Formula; Space group; System; Theory; Remark; Result
N_O-F complex near the a-Al2O3/a-InGaZnO4 interface; -; distance from interface 1 into the amorphous InGaZnO4: 6.5 Å; HSE; one site in one model; "spin-only total magnetic moment of the supercell, charge state +2 2 Bohr magnetons; max. Hirshfeld spin per atom (N, q = +2) 1.08 Bohr magnetons"
wurtzite AlN in which Zn replaces 8.33% of the cations and O replaces 8.33% of the anions; -; no applied stress, one quasirandom Al44Zn4N44O4 supercell, single-domain homogeneous reversal by way of the h-BN-type structure; GGA-PBEsol; not checked against measurements; "ΔE_sw (switching barrier) 195.8 meV per formula unit; ΔE between final and initial polarization states, E_final − E_initial, with dopants kept on their original sites 7.2 meV per formula unit"
gaseous Mo(CF3)Cl5⁻; -; doublet, anion of: pentachloro(trifluoromethyl)molybdenum; ωB97X-D3(BJ); -; "lowest Hirshfeld spin population (N_α − N_β) on one Cl atom 0.00; highest Hirshfeld atomic spin density on any Cl atom 0.06"
Al; Fm-3m, No. 225; Mo_Al at the (111) intrinsic stacking fault; PBEsol on rescaled r²SCAN geometries (VASP); "not checked against measurements; the reference site may not be converged"; "E_seg at the site nearest the fault plane, negative for binding 0.026 eV; segregation energy at the lowest-energy site near the fault (negative = bound) -0.070 eV"